DFT results

Compound & System & Theory & Remark & Result \\
\hline
TiN(111) capped with a complete F layer in place of the next N layer & reaction F* + Hf(NEtMe)4 → NEtMe* + HfF(NEtMe)3 (Hf(NEtMe)4 = tetrakis(ethylmethylamido)hafnium), A = 0.93 nm² per cell & r²SCAN+rVV10 & this method missed its lab check on barriers; a higher saddle may lie on the way; a structure isn't fully relaxed; crowded by its periodic images & activation barrier from the adsorbed state 1.87 eV; energy of the transition state with respect to the separated reactants 0.88 eV \\
amorphous HfO2 with 6.7 OH per nm², carrying the product of O-H* + Ru(C6H6)(chd) → O-Ru(C6H6)(chd·H)* & H2 adsorbed, 1.19 nm² cell & transition-state theory on optB88-vdW//r²SCAN+rVV10 & not checked against measurements; one patch of a glass that a learned potential made & activation energy for molecular desorption from the Arrhenius equation at 250 °C 0.07 eV; log10(k_des/s⁻¹) for molecular desorption at 150 °C 12.0; log10(k_des/s⁻¹) for molecular desorption at 250 °C 12.1; log10(k_des/s⁻¹) for molecular desorption at 350 °C 12.2; log10(k_des/s⁻¹) for molecular desorption at 450 °C 12.3 \\
amorphous SiO2 film surface with an areal OH density of 4.1/nm² & reaction O-[C3H9Si]* + Si(OH)(OtBu)3 → O-Si(OtBu)3* + [C3H9Si]OH (Si(OH)(OtBu)3 = tris(tert-butoxy)(hydroxy)silane) at a full inhibitor layer of (dimethylamino)trimethylsilane (bound by SiMe3(NMe2) + H* → SiC3H9* + C2H7N; 2.8 per nm²), less one molecule per cell,, A = 1.45 nm² per cell & HSE06-D3(BJ)//r²SCAN+rVV10 & not checked against measurements; a higher saddle may lie on the way; one patch of a glass that a learned potential made; the slab has a lower form & energy of the transition state with respect to the separated reactants 2.56 eV; activation barrier from the adsorbed state 3.57 eV \\